Calculated properties

Crystal, Symmetry, System, Theory, Remark, Formation energy [eV]
AuSn3Sb, P1, "neutral O interstitial, 30-atom cell, from the pure elements", MACE-MPA-0 (machine-learned potential), -, -1.80
Ag3In4Sn, #156, "neutral Sn antisite on the Ag site (site 1 of 3), pure-element reservoirs, 32-atom supercell", r²SCAN+SOC, doubtful: it includes the strain energy of another functional's geometry, 0.24
TaVRh6, P4/mmm, "neutral V vacancy, 32-atom cell, from the pure elements", PBEsol, -, 3.60
MgInBi, #216, "neutral native In interstitial, pure-element reservoirs, 24-atom supercell", AM05, doubtful: it includes the strain energy of another functional's geometry, 0.70
Mg4As3, #220, "neutral native Mg interstitial, Mg-rich limit, 56-atom supercell", MS0, doubtful: it includes the strain energy of another functional's geometry, -0.18
La5PSe4, #139, "neutral native Se interstitial, pure-element reservoirs, 30-atom supercell", BEEF-vdW, doubtful: it includes the strain energy of another functional's geometry, 0.89
Ba3Ti2SnO9, #35, "neutral O monovacancy (next to 2 Ti), pure-element reservoirs, 30-atom supercell", r²SCAN+D3(BJ), -, 6.33
Hg3Zn2SeTe4, Imm2, "neutral Hg vacancy (site 3 of 3), 30-atom cell, from the pure elements", r2SCAN, -, 1.66
Ga8P3As2Sb3, P3m1, "neutral P interstitial, 48-atom cell, from the pure elements", HSE06, doubtful: it includes the strain energy of another functional's geometry, 2.25
Sc3HfPt12, P4/mmm, "neutral Sc vacancy (site 1 of 2), 32-atom cell, from the pure elements", PET-OMat-S (machine-learned potential), -, 5.12
ZrTiMoIr, #216, "neutral Mo antisite on the Ir site, pure-element reservoirs, 32-atom supercell", HSE06, doubtful: it includes the strain energy of another functional's geometry, 3.13
CaPd4In2Sn, #166, "neutral Ca antisite on the In site, pure-element reservoirs, 32-atom supercell", AM05, doubtful: it includes the strain energy of another functional's geometry, -0.26
YScIn2N4, #12, "neutral interstitial Cu atom, pure-element reservoirs, 32-atom supercell", PBEsol, -, 4.27
Li3AlGa2O6, #12, "neutral Al antisite on the Ga site, pure-element reservoirs, 36-atom supercell", SCAN, doubtful: it includes the strain energy of another functional's geometry, -3.15
Ag6Al5, #8, "neutral Al monovacancy (next to 4 Ag and 8 Al), Al-rich limit, 33-atom supercell", HSE06, doubtful: it includes the strain energy of another functional's geometry, 0.57
Sc3Cu4Si4, #12, "neutral Cu monovacancy, pure-element reservoirs, 33-atom supercell", r²SCAN+rVV10, -, 1.48
Sc3ZrSn2, P-4m2, "neutral Zr vacancy, 24-atom cell, from the pure elements", TM, doubtful: it includes the strain energy of another functional's geometry, 1.90
Sn2Ge3S2Se3, Cm, "neutral Ge vacancy (next to 2 S and 4 Se), 30-atom cell, from the pure elements", HSE06, doubtful: it includes the strain energy of another functional's geometry, -0.07
H4MnO2Br2, #12, "neutral Br monovacancy, pure-element reservoirs, 36-atom supercell", optB88-vdW, not the ground state; doubtful: it includes the strain energy of another functional's geometry, 3.92
In5GaAl2As8, #6, "neutral In monovacancy (site 3 of 5), pure-element reservoirs, 32-atom supercell", r2SCAN, -, 3.79
Mg2Ge3O8, #186, "neutral O monovacancy (next to 3 Ge and 1 Mg), pure-element reservoirs, 26-atom supercell", r2SCAN, -, 5.74
Ir2CoGa4, R-3m, "neutral Co-on-Ga antisite (13-fold site), 28-atom cell, from the pure elements", PET-OMat-S (machine-learned potential), -, 1.05
Na5NpO6, C2/m, "neutral O vacancy (site 2 of 2), 36-atom cell, from the pure elements", PBEsol, -, 3.28
Y2IrNi, #123, "neutral Ir antisite on the Ni site, pure-element reservoirs, 32-atom supercell", HSE06, doubtful: it includes the strain energy of another functional's geometry, -1.04
In7GaSe7S, #6, "neutral interstitial O atom, pure-element reservoirs, 32-atom supercell", HSE06+D3(BJ), doubtful: it includes the strain energy of another functional's geometry, -2.19
Ga4P3As, #17, "neutral Ga monovacancy (next to 1 As and 3 P), pure-element reservoirs, 32-atom supercell", optB88-vdW, doubtful: it includes the strain energy of another functional's geometry, 3.44
GaAlSeS, #156, "neutral native S interstitial, pure-element reservoirs, 36-atom supercell", rVV10, -, 1.30
Ti3VSi2Ge2, #47, "neutral Ge monovacancy, pure-element reservoirs, 32-atom supercell", LDA, doubtful: it includes the strain energy of another functional's geometry, 2.43
Co2PtNi2Al5, #99, "neutral Al monovacancy (next to 4 Co and 4 Ni), pure-element reservoirs, 40-atom supercell", mBEEF, doubtful: it includes the strain energy of another functional's geometry, 3.27
CdHgSTe, #160, "neutral Te monovacancy (next to 3 Cd and 1 Hg), pure-element reservoirs, 32-atom supercell", PET-OMAD-S (machine-learned potential), -, 1.29
SnSi2Ge3, Pmm2, "neutral Si vacancy (next to 2 Si and 2 Sn), 24-atom cell, from the pure elements", SOGGA11, doubtful: it includes the strain energy of another functional's geometry, 1.62
Ba3Pd4Au4, #121, "neutral Au antisite on the Pd site, pure-element reservoirs, 33-atom supercell", PBEsol, -, -0.13